[r2SCAN] Sc4Si3 (space group Pnma) (remark: the magnetic order is undecided): largest atomic magnetic moment = 0.15 Bohr magnetons, saturation magnetisation μ_0M_s = 0.07 T, Fermi-level spin polarization magnitude = 13 %, energy of the lowest non-ferromagnetic order relative to the ferromagnetic state = 1 meV per magnetic atom
[r²SCAN+D4] Ti2V (space group P-3m1): largest atomic magnetic moment = 1.91 Bohr magnetons, saturation magnetisation μ_0M_s = 0.00 T, Fermi-level spin polarization magnitude = 0.00 %, energy of the lowest non-ferromagnetic order relative to the ferromagnetic state = -59 meV per magnetic atom